Simulation summary

We ran DFT-r2SCAN on a neutral vacant Ni site in Sn2NiCu3Ag2 (Pm, No. 6) (supercell of 32 atoms) and found that its average outward displacement of the defect's nearest neighbors is 0.013 Å and its largest host-atom relaxation distance is 0.185 Å.
We ran PET-MAD-S 1.6 (machine-learned potential) on Cs2PbF6 (P-3m1) and found that its elastic stiffness constant C44 is 14.18 GPa, its Poisson's ratio (Voigt–Reuss–Hill average) is 0.268, its polycrystalline longitudinal sound velocity is 2.617 km s⁻¹, its polycrystalline transverse sound velocity is 1.473 km s⁻¹ and its Θ_D (elastic) is 180.2 K.